First-principles data

CuAu-ordered InGaP2 (P-4m2)
functional: ensemble Monte Carlo (on r2SCAN's valleys corrected by HSE06)
drift velocity of electrons in an electric field of 20 kV/cm: 1.76 10⁷ cm/s